Computed values

compound & space group & system & theory & result \\
\hline
Ge2 Si2 Ta1 Ti1 & F222 & under biaxial strain of -1.6% in the (001) plane & MACE-MPA-0 (machine-learned potential) & energy relative to the unstrained cell 8.690 meV/atom; mean in-plane stress, positive in tension -5.802 GPa \\
Ba1 O6 Ru2 Sr1 & Amm2 & uniaxial [100] strain of +2.4% & SevenNet-l3i5 (machine-learned potential) & energy relative to the unstrained cell 2.851 meV/atom; uniaxial stress, positive in tension 2.843 GPa \\
Al1 As3 Ga2 & P3m1 & under biaxial strain of -1.5% in the (0001) plane & GFN1-xTB (tight binding) & energy relative to the unstrained cell 4.065 meV/atom; mean in-plane stress, positive in tension -1.948 GPa \\
CuAu-ordered Ga2PAs & P-4m2 & +0.8% biaxial strain in the (001) plane & GFN1-xTB (tight binding) & energy relative to the unstrained cell 0.838 meV/atom; mean in-plane stress, positive in tension 0.733 GPa \\
Mo2 S1 Se3 & P2/m & [010]–[001] shear strain: +1.5% & r2SCAN+D3(BJ) & energy relative to the unstrained cell 0.239 meV/atom; shear stress 0.260 GPa \\
Mg1 O5 Zn4 & Cm & under biaxial strain of -1.2% in the (100) plane & DFT (PBE) & energy relative to the unstrained cell 2.176 meV/atom; mean in-plane stress, positive in tension -2.212 GPa \\
TaW3O8 & Pmmm & -0.75% biaxial strain in the (100) plane & PET-OMAD-S (machine-learned potential) & energy relative to the unstrained cell 2.181 meV/atom; mean in-plane stress, positive in tension -4.104 GPa \\
KLi3GeO4 & P-1 & -1% biaxial strain in the (001) plane & DFT (PBEsol) & energy relative to the unstrained cell 1.199 meV/atom; mean in-plane stress, positive in tension -1.342 GPa \\